First-principles data

compound	space group	method	remark	E_form [eV/atom]	experiment
Ga3Al3N5As	Cm	PET-OMat-S (machine-learned potential)	-	-0.68	-
Hf2Se3Te	P3m1	PBE+D3(BJ)	-	-1.20	-
Y2ScInN4	C2/m	DFT (LDA)	doubtful: it includes the strain energy of another functional's geometry	-1.57	-
CdCoS2	R3m	DFT-PBEsol	-	-0.31	-
Ba2ZrSnO6	P4/mmm	DFT-PBEsol	-	-2.90	-
WSe3	P6/mmm	PBE+D3(BJ)	-	0.27	-
rock-salt CaO	-	DFT (LDA)	-	-3.37	formation enthalpy = -634.9 kJ/mol, or -3.29 eV/atom (cubic, 298 K)
MgSnN2	P3m1	PET-OMat-S (machine-learned potential)	-	-0.30	-
Tb5Fe6Pb18	F-43m	DFT-PBE	-	0.01	-
PbCdSSe	Pmm2	DFT-PBE	-	-0.47	-
Cd2Zn3Se2Te3	Cm	DFT (r2SCAN)	-	-0.64	-
Cd2HgZnSe4	P3m1	DFT (r2SCAN)	-	-0.62	-
Ta2Mo2TiC5	I4/mmm	DFT-PBEsol	-	-0.45	-
Ti4Fe2CN	P-3m1	DFT-PBE	doubtful: it includes the strain energy of another functional's geometry	-0.63	-
ZrSiC2	P3m1	SevenNet-0 (machine-learned potential)	-	-0.13	-
B2 TiRh	-	PET-OMat-S (machine-learned potential)	-	-0.72	TiRh (phase not stated): formation enthalpy = -143 kJ/mol (calorimetry at 1400 K, high-temperature mixing calorimetry)
CoAu3Cu2Sn6	P-3m1	DFT (r2SCAN)	-	-0.04	-
Hf3Co3GeSi2	P-6	DFT-PBE	doubtful: it includes the strain energy of another functional's geometry	-0.71	-
Pb2ZrSnO6	Pmm2	DFT (LDA)	-	-2.28	-
BaCaZr2O6	Amm2	DFT-PBEsol	-	-3.33	-
cubic SnTiO3	Pm-3m	DFT (LDA)	-	-2.59	-
BaSr2Ti3O9	P4/mmm	DFT (r2SCAN)	-	-3.48	-
Al8Te2Se3S3	P3m1	PET-MAD-S 1.6+D3(BJ) (machine-learned potential)	-	-0.76	-
Tl2BiSbS4	C2/m	DFT (r2SCAN)	doubtful: it includes the strain energy of another functional's geometry	-0.43	-